Computed values

Compound	Symmetry	System	Functional	Remark	Result
barium stannate	Pm$\bar{3}$m	cleavage on the (110) plane, cubic perovskite, one atomic plane's atoms partitioned between the two cleaved sides, outermost O on each side	DFT-r2SCAN	this cut was chosen for its relaxed work, and a flat one may break fewer bonds	density of broken bonds 33.1 per nm²
rhodium silicide	P2$_1$3	cleavage on the (110) plane, B20-type, cleaved between planes 0.44 Å apart, both surfaces Si terminated	DFT-r2SCAN	-	density of broken bonds 71.0 per nm²; longitudinal elastic stiffness along the plane's normal 376 GPa